At the r2SCAN level, double perovskite Ca2FeMoO6 (remark: without scattering by electrons or spins) shows a lattice thermal conductivity along a at 300 K by the Boltzmann equation in r2SCAN of 4.78 W/(m K), a lattice thermal conductivity along b at 300 K by the Boltzmann equation in r2SCAN of 4.51 W/(m K), a lattice thermal conductivity along c at 300 K by the Boltzmann equation in r2SCAN of 5.16 W/(m K), a mean lattice thermal conductivity with one isotope of each element at 300 K by the Boltzmann equation in r2SCAN of 4.95 W/(m K) and a lattice thermal conductivity in its best direction at 300 K by the Boltzmann equation in r2SCAN of 5.47 W/(m K).